Calculated properties

BiTeCl (P63mc), Se substituting for Cl, 1 in 8 by DFT-LDA (remark: doubtful: the moment doesn't fit the electron count, so bands are partly filled on this k-mesh) → net spin moment of the cell 0.527 μB, largest spin moment on one atom 0.081 μB
trigonal Sr2CaO3 (P-3m1), N(O) center (next to 3 Ca and 3 Sr), under -2.4% of biaxial strain in the (0001) plane ({111} on the underlying cubic axes), 1 in 12 by PBE+D3 (remark: doubtful) → net spin moment of the cell 1 μB
monoclinic In3Ga3Al2N8 (Cm), Hg(Al) center (site 1 of 2), 1 in 4 by DFT (r2SCAN) → net spin moment of the cell 1 μB, largest spin moment on one atom 0.237 μB
rhombohedral lanthanum aluminate (R-3c), neutral V(Al) center, 40-atom cell by DFT (r2SCAN) → net spin moment of the cell 3 μB, largest spin moment on one atom 0.223 μB
rutile titanium dioxide (P42/mnm), P(O) center, 1 in 16 by DFT (r2SCAN) → net spin moment of the cell 1 μB, largest spin moment on one atom 0.399 μB
CaCrF4 (I4/mcm), neutral Cr vacancy, 24-atom cell by DFT (r2SCAN) → net spin moment of the cell 10 μB, largest spin moment on one atom 3.747 μB
trigonal ordered Sn0.125Si0.375Ge0.5 (P3m1), neutral V(Si) center (site 1 of 6), 48-atom cell by DFT (PBE) (remark: doubtful) → net spin moment of the cell 0.306 μB, largest spin moment on one atom 0.032 μB
monoclinic W3MoSe4Te4 (Cm), Sb(Te) center (site 1 of 4), 12.5% Sb by PBE+D3(BJ) (remark: doubtful: the moment doesn't fit the electron count, so bands are partly filled on this k-mesh) → net spin moment of the cell 0.626 μB, largest spin moment on one atom 0.089 μB